| Formula | Case | Method | Smallest Ir-Ir separation within the cluster [angstrom] | Shortest adsorbate–F(surface) distance [angstrom] | Cluster charge by Bader (QTAIM) partitioning [e] | net spin magnetization of the cluster by Hirshfeld partitioning [Bohr magnetons] | Metal–support adhesion energy of the whole cluster, with the free cluster held in its adsorbed shape (positive if bound) [eV] |
|---|---|---|---|---|---|---|---|
| 4-atom iridium cluster supported on fluorinated α-Al₂O₃(0001) at a bridging fluorine coverage of 15.3 nm⁻² | minimum-energy piled-up or vertical arrangement | r²SCAN+rVV10 | 2.28 | 2.50 | 0.03 | 5.9 | 0.53 |